formula, symmetry, system, theory, remark, result
CdGa4As4Se, R3m, "O on As's site, site 3a at 0 0 0.05", r2SCAN with HSE06 band edges, -, (1-/1+) charge transition level above the VBM 0.80 eV; (1-/1+) charge transition level below the CBM 0.31 eV
α-quartz GeO2, P3121, F on O's site next to a vacancy of Ge, hybrid DFT (HSE06), F_O–v_Ge(-3) may not be converged; F_O–v_Ge can rearrange into a lower defect; shallow levels aren't counted, lowest stable charge state q_min -3 e
monoclinic BiSb3O9, P2_1/m, "fluorine-for-oxygen substitution, Wyckoff position 2e at (0.11, 0.25, 0.99), chemical potentials fixed by the host's decomposition products", r2SCAN with HSE06 band edges, further charges may be stable, formation energy in the +1 charge state with the Fermi level at the valence band maximum -2.37 eV
(112) monoclinic Ag3In(PO4)2 surface, C2/m, "outermost layer O, subsurface O, O and O", DFT (r2SCAN), -, scalar surface stress ½ Tr f (positive if tensile) 0.2 N/m